{"compound": "CdHg3Te4", "space_group": "P-4m2", "system": "Zn substituting for Hg (site 2 of 2), 1 in 12", "method": "PBEsol0", "calculated largest gap near EF [eV]": 0.784, "calculated energy gap between occupied and unoccupied states [eV]": 0.784}
{"compound": "ordered In0.75Ga0.25Te0.125Se0.875", "space_group": "Cm, No. 8", "system": "freestanding sheet, layer count 1", "method": "r2SCAN+D4+SOC", "remark": "doubtful", "E_vac − E_CBM [eV]": 4.05}
{"compound": "CaHfCu4Al2", "space_group": "P-6m2", "method": "r2SCAN", "lattice constant a [Å]": 4.234, "c [Å]": 8.490}
{"compound": "GeSiN2O", "space_group": "Pmm2", "system": "S substituting for N (next to 1 Ge and 2 Si), 1 in 16", "method": "r2SCAN", "net spin magnetic moment per cell [μB]": 1, "maximum site-projected spin moment [μB]": 0.151}
{"compound": "barium metatantalate (BaTa2O6)", "space_group": "P-31m, No. 162", "system": "(11-20) surface plane, t_film = 8.0 Å", "method": "BEEF-vdW", "ionization potential (IP) [eV]": 7.68}
{"compound": "ordered Rb0.5K0.5ClF6", "space_group": "R-3, No. 148", "method": "PBEsol", "ΔEf [eV per atom]": -1.34}
{"compound": "ScHfCo2", "space_group": "P4/mmm, No. 123", "system": "neutral Hf on the Co site, 32-atom host supercell, chemical potentials taken from the elemental phases", "method": "PBEsol", "defect formation energy [eV]": 2.75}
{"compound": "MgHfBi", "space_group": "P4/nmm, No. 129", "system": "(100) surface plane, t_film = 10.8 Å", "method": "LDA", "work function Φ [eV]": 4.12}
{"compound": "W3GaAl3Ge2", "space_group": "C2, No. 5", "system": "(001) surface plane, t_film = 13.3 Å", "method": "PBEsol", "work function Φ [eV]": 4.42}
{"compound": "TiO2-II", "space_group": "Pbcn", "system": "Rh substituting for Ti, 1 in 8", "method": "LDA", "net spin magnetic moment per cell [μB]": 1, "maximum site-projected spin moment [μB]": 0.515}
{"compound": "CePdGa6", "space_group": "P4/mmm, No. 123", "system": "Li atom occupying a Ga lattice site (next to 5 Ga), site fraction 1/24", "method": "PET-OMat-S (machine-learned potential)", "substitutional energy [eV]": 0.23}
{"compound": "CaAu2Si2", "space_group": "I4/mmm", "system": "(100) surface, 12.9 Å film", "method": "r2SCAN", "work function Φ [eV]": 4.32}